Computed values

formula	space group	theory	remark	result
BiSb₅Se₃Te₆	Cm	r2SCAN	doubtful: the gap is so narrow that the bands may be inverted	hole mass (harmonic mean over directions) 0.106 m_e
Cs₂TeSe₄	C2/m	PBE+D3(BJ)+SOC	doubtful	hole mass (harmonic mean over directions) 0.749 m_e
ordered InTe₀.₂₅Se₀.₆₂₅S₀.₁₂₅	Pm	PBEsol+D3(BJ)	doubtful: the gap is so narrow that the bands may be inverted	hole mass (harmonic mean over directions) 0.075 m_e
CsKTe3	Cmc21	PW91	-	hole mass (harmonic mean over directions) 0.946 m_e
Sc2AlGa3As6	P31m	PBEsol	doubtful	hole mass (harmonic mean over directions) 0.224 m_e
Ba2WTeO8	I-4	PBEsol	doubtful	hole mass (harmonic mean over directions) 4.118 m_e
ordered Hf₀.₈Ti₀.₂S₂	C2/m	PBE+D3(BJ)	-	hole mass (harmonic mean over directions) 0.592 m_e
In₂SSe₂	Cm	LDA	doubtful	hole mass (harmonic mean over directions) 0.666 m_e
ordered ZnS₀.₆Te₀.₄	C2	PBE	-	hole mass (harmonic mean over directions) 0.343 m_e
GaAlCdTe₄	I4̄	LDA	-	hole mass (harmonic mean over directions) 0.244 m_e; shear modulus (Hill average) 19.32 GPa; Young's modulus (Hill average) 48.92 GPa; elastic constant C11 49.97 GPa; elastic constant C12 22.19 GPa; elastic constant C13 29.23 GPa
CsRbO2	Imm2	PBE+D4	-	hole mass (harmonic mean over directions) 1.958 m_e
ZrSSe	P3m1	PBE+D3(BJ)	-	hole mass (harmonic mean over directions) 0.364 m_e